Computed values

r2SCAN+U+rVV10 gives CuSb₂Xe₂F₁₆ (space group P2₁/c) a net moment of 0.05 μB/atom.
r²SCAN gives Mg₂CoGa₈ (space group P4/mmm) a resistivity times mean free path along worst axis of 14.2 ×10⁻¹⁶ Ω m².